Simulation summary

| crystal | space group | theory | remark | density of states within about 0.2 eV of the Fermi energy [states/eV per atom] |
|---|---|---|---|---|
| In2AlS4 | No. 82 | PBEsol+SOC | - | 0.336 |
| Ir3Pt5 | No. 123 | r2SCAN meta-GGA | doubtful | 1.553 |